## MgTaAg6 (P4/mmm)
hybrid DFT (HSE06) results
remark: without LO-TO splitting
highest phonon wavenumber at q = 0 (without LO–TO splitting): 208 1/cm

## SnIrTe (#14)
SevenNet-l3i5 (machine-learned potential) results
remark: without LO-TO splitting
highest phonon wavenumber at q = 0 (without LO–TO splitting): 190 1/cm

## Cr3Te4 (#148)
DFT (PBEsol) results
remark: without LO-TO splitting
highest phonon wavenumber at q = 0 (without LO–TO splitting): 314 1/cm

## AlB2-type TaB2, under uniaxial strain of +2.4% in the [11-20] direction
DFT (PBEsol) results
remark: without LO-TO splitting
highest phonon wavenumber at q = 0 (without LO–TO splitting): 801 1/cm

## AuPd4Ba2P3 (#115)
SevenNet-l3i5 (machine-learned potential) results
remark: without LO-TO splitting
highest phonon wavenumber at q = 0 (without LO–TO splitting): 261 1/cm

## Zr3Pb4O10 (#139)
MACE-MPA-0 (machine-learned potential) results
remark: without LO-TO splitting
highest phonon wavenumber at q = 0 (without LO–TO splitting): 727 1/cm

## Pb2SiGe2 (R3m)
PET-OMat-S (machine-learned potential) results
remark: without LO-TO splitting
highest phonon wavenumber at q = 0 (without LO–TO splitting): 353 1/cm

## ordered In0.5Al0.5As (#156), -3% biaxial strain in (11-20), no Poisson relaxation
DFT (r2SCAN) results
remark: without LO-TO splitting
highest phonon wavenumber at q = 0 (without LO–TO splitting): 378 1/cm